First-principles data

Compound; Symmetry; Theory; Result
Ti8Al2C3N3; P-3m1, #164; r2SCAN; "electric field gradient Vzz at Al -4.22 ×10²¹ V/m²; EFG asymmetry (Al) 0.00; Al quadrupolar coupling constant CQ (absolute value) 15.0 MHz; highest Al NQR frequency 4.49 MHz"
C12H8Br2O4S2; C2/c, #15; r2SCAN+rVV10; "electric field gradient Vzz at S 19.3 ×10²¹ V/m²; EFG asymmetry (S) 0.93; S quadrupolar coupling constant CQ (absolute value) 32.4 MHz; highest S NQR frequency 18.4 MHz; electric field gradient Vzz at Br 79.3 ×10²¹ V/m²; EFG asymmetry (Br) 0.03"
HfP2O7; P2_1/c, #14; r2SCAN; "electric field gradient Vzz at Hf -3.11 ×10²¹ V/m²; EFG asymmetry (Hf) 0.77; Hf quadrupolar coupling constant CQ (absolute value) 253 MHz; highest Hf NQR frequency 50.8 MHz"
CsLaSeS; R3m, #160; r2SCAN+rVV10; "electric field gradient Vzz at Cs -12.4 ×10²¹ V/m²; EFG asymmetry (Cs) 0.00; Cs quadrupolar coupling constant CQ (absolute value) 1.03 MHz; highest Cs NQR frequency 0.221 MHz; electric field gradient Vzz at La 5.80 ×10²¹ V/m²; EFG asymmetry (La) 0.00"